Calculated properties

DFT-r2SCAN predicts that orthorhombic Pd$_4$NbTa (Cmmm) (+2% equibiaxial strain in (001), other strain components zero) has a nearest-neighbor distance averaged over all atoms of 2.752 Å, a min. Nb–1NN distance of 2.753 Å and a longest Nb–neighbour distance in the first coordination sphere of 2.908 Å.
DFT-r2SCAN gives V5Re6Si (Cmmm) (on the lattice of V5Mn6Si) a nearest-neighbor distance averaged over all atoms of 2.572 Å and an average distance from the Re site to its 8 nearest neighbors of 2.581 Å.